| formula | symmetry | system | method | remark | highest optical phonon frequency at Γ [cm-1] |
|---|---|---|---|---|---|
| GaAlB2P4 | Pm | -2.4% biaxial strain in the (100) plane | MACE-MPA-0 (machine-learned potential) | without LO-TO splitting | 555 |